Li₂TlGaTe₄ (I-4), uniaxial [001] strain of -1% by r2SCAN -> static dielectric constant 11.5
RuRh₃Pt₄ (P4/mmm) by HSE06 -> volume 14.5 Å³/atom
NaKSeS (P3m1) by WC -> electron effective mass 0.23 m_e
Ca₂AuB (R3m) by HSE06 (remark: doubtful: it includes the strain energy of another functional's geometry) -> formation energy -0.07 eV/atom
Rb2TeO2F4 (I4/m) by PBEsol -> bulk modulus 13 GPa
K2NiF4-type Ba₂SnO₄, +1.6% isotropic strain within the (001) plane by rigid-ion Morse (force field) -> energy relative to the unstrained cell 5.278 meV/atom, mean in-plane stress, positive in tension 3.113 GPa
ZnO (R3m) by r2SCAN -> computed band gap 1.18 eV [measured: ZnO (hexagonal, P63mc): band gap 3.3 eV]
WTaGeSi3 (Cm) by LDA (remark: doubtful: it includes the strain energy of another functional's geometry) -> formation energy -0.38 eV/atom